antipolar Pbca phase of HfO2 with Ba substituted on 3.12% of the cation sites and 1.56% of the O sites vacant for charge compensation, epitaxially strained to the (111) plane of the polar phase at -2% biaxial strain, in its own lowest-energy orientation, single Hf31BaO63 SQS
functional: r²SCAN+rVV10
remark: not checked against measurements
smallest pseudocubic lattice constant: 4.967 Å
bpc (apc ≤ bpc ≤ cpc): 5.047 Å
long-axis lattice parameter of the pseudocubic cell: 5.205 Å

tetragonal (P42/nmc) Hf0.25Zr0.75O2 with uncompensated vacancies on 1.56% of the O sites, stress-free, one quasi-random Zr24Hf8O63 cell
functional: HSE06 hybrid DFT
remark: not checked against measurements
smallest pseudocubic lattice constant: 5.068 Å
bpc (apc ≤ bpc ≤ cpc): 5.068 Å
long-axis lattice parameter of the pseudocubic cell: 5.192 Å